a-SiO2 with an OH site density of 4.1 sites/nm², reaction O-H* + RuCpEt(CO)2 → O-RuEt(CO)2* + CpH (RuCpEt(CO)2 = dicarbonyl(cyclopentadienyl)(ethyl)ruthenium) at a full inhibitor layer of (dimethylamino)trimethylsilane (bound by SiMe3(NMe2) + H* → SiC3H9* + C2H7N; 2.8 per nm²), less one molecule per cell,, in-plane cell area 1.45 nm², pressure of the gas 10 Pa
functional: transition-state theory on HSE06-D3(BJ)//r2SCAN+rVV10
remark: not checked against measurements; one patch of a glass that a learned potential made; the slab has a lower form; with estimated vibrations
Arrhenius activation energy at 250 °C, relative to the adsorbed state: 1.85 eV
log10(k/s⁻¹) from the adsorbed state at 250 °C: -5.2
log10 k_r (reverse reaction, k_r in s⁻¹) at 250 °C: 8.9
E_a for desorption of the gaseous product (Arrhenius, 250 °C): 0.87 eV
log10 of the desorption rate constant of the gaseous product in s⁻¹ at 250 °C: 8.2
log10 of the reaction probability per impingement at T = 250 °C: -17.2